{"compound": "monoclinic TaNbGaB", "space_group": "Cm", "method": "MS-PBEl", "calculated bandgap [eV]": 0.0}
{"compound": "orthorhombic LaSeCl", "space_group": "Pnma", "method": "HISS+SOC", "volume [Å³/atom]": 25}
{"compound": "orthorhombic Ca2MgAsSb", "space_group": "Cmc21", "system": "pressure: 4 GPa", "method": "r²SCAN", "remark": "without LO-TO splitting", "highest phonon wavenumber at q = 0 (without LO–TO splitting) [cm⁻¹]": 310}
{"compound": "tetragonal Cu4Al3GaGe4", "space_group": "I4mm", "method": "r²SCAN", "volume [Å³/atom]": 16}